{"compound": "gas-phase DI process e⁻ + MoCl₅(NCO) → 2e⁻ + MoCl₅⁺ + NCO", "method": "ωB97M-V//ωB97X-D3(BJ)", "remark": "not checked against measurements", "thermochemical threshold energy at 0 K [eV]": 10.73}
{"compound": "gas-phase dissociative electron attachment e⁻ + Mn(MeCp)(CO) → Mn(CO)⁻ + MeCp", "method": "ωB97M-V//ωB97X-D3(BJ)", "remark": "not checked against measurements; spin-contaminated", "thermochemical threshold energy at 0 K [eV]": 2.58}
{"compound": "gas-phase dissociative ionization e⁻ + GaEtCl → GaCl + C2H5⁺ + 2 e⁻", "method": "B2GP-PLYP-D3(BJ)//ωB97X-D3(BJ)", "remark": "not checked against measurements", "thermochemical threshold energy at 0 K [eV]": 8.77}
{"compound": "gas-phase dissociative electron attachment e⁻ + GaMe2(CH2SiMe3) → GaMe(CH2SiMe3) + CH3⁻", "method": "r2SCAN-D4//ωB97X-D3(BJ)", "remark": "not checked against measurements", "thermochemical threshold energy at 0 K [eV]": 3.12}
{"compound": "gas-phase dissociative attachment (e + RuH₂(PF₃)₂ → PF₃⁻ + RuH₂(PF₃))", "method": "B2GP-PLYP-D3(BJ)//ωB97X-D3(BJ)", "remark": "not checked against measurements", "thermochemical threshold energy at 0 K [eV]": 2.11}
{"compound": "the gas-phase dissociative ionization e⁻ + ZnH(SiH3) → ZnH⁺ + SiH3 + 2 e⁻", "method": "PBE0-D3(BJ)//ωB97X-D3(BJ)", "remark": "not checked against measurements", "thermochemical threshold energy at 0 K [eV]": 10.77}
{"compound": "gas-phase dissociative ionization e⁻ + InMeF → InMe⁺ + F + 2 e⁻", "method": "PBE0-D3(BJ)//ωB97X-D3(BJ)", "remark": "not checked against measurements", "thermochemical threshold energy at 0 K [eV]": 10.91}
{"compound": "the gas-phase dissociative ionization e⁻ + MoO2H → Mo(O)H + O⁺ + 2 e⁻", "method": "ωB97M-V//ωB97X-D3(BJ)", "remark": "not checked against measurements", "thermochemical threshold energy at 0 K [eV]": 20.07}
{"compound": "gas-phase reaction e + WOCl → WO + Cl⁺ + 2e", "method": "ωB97M-V//ωB97X-D3(BJ)", "remark": "not checked against measurements; a ground state's spin is unsure", "thermochemical threshold energy at 0 K [eV]": 17.41}
{"compound": "the gas-phase dissociative ionization e⁻ + Zr(OtBu)4 → Zr(OtBu)3⁺ + OtBu + 2 e⁻", "method": "ωB97M-V//ωB97X-D3(BJ)", "remark": "not checked against measurements", "thermochemical threshold energy at 0 K [eV]": 10.59}
{"compound": "InCl₂⁻ formation by electron attachment to gas-phase InCl₂Br with loss of a neutral bromine atom", "method": "CCSD(T)//ωB97X-D3(BJ)", "remark": "not checked against measurements", "thermochemical threshold energy at 0 K [eV]": -0.17}
{"compound": "dissociative electron ionisation of an isolated Ti(O)H₂ molecule into Ti(O)H⁺, atomic hydrogen and 2 outgoing electrons", "method": "r2SCAN-D4//ωB97X-D3(BJ)", "remark": "not checked against measurements", "thermochemical threshold energy at 0 K [eV]": 10.31}
{"compound": "gas-phase dissociative ionization e⁻ + BuPO3H2 → CH3CHCH2CH2P(O)(OH)2 + H⁺ + 2 e⁻", "system": "parent molecule: butylphosphonic acid", "method": "PBE0-D3(BJ)//ωB97X-D3(BJ)", "remark": "not checked against measurements", "thermochemical threshold energy at 0 K [eV]": 17.64}
{"compound": "gas-phase dissociative electron attachment e⁻ + ZnEt(tBu) → Zn(tBu) + C2H5⁻", "method": "B2GP-PLYP-D3(BJ)//ωB97X-D3(BJ)", "remark": "not checked against measurements", "thermochemical threshold energy at 0 K [eV]": 2.95}
{"compound": "dissociative electron ionisation of an isolated Ir(O)H molecule into IrH⁺, atomic oxygen and 2 outgoing electrons", "method": "PBE0-D3(BJ)//ωB97X-D3(BJ)", "remark": "not checked against measurements", "thermochemical threshold energy at 0 K [eV]": 13.42}
{"compound": "gas-phase ion-pair formation e⁻ + InMe(NHMe) → InMe⁻ + NHMe⁺ (rearranged) + e⁻", "method": "B2GP-PLYP-D3(BJ)//ωB97X-D3(BJ)", "remark": "not checked against measurements", "thermochemical threshold energy at 0 K [eV]": 7.14}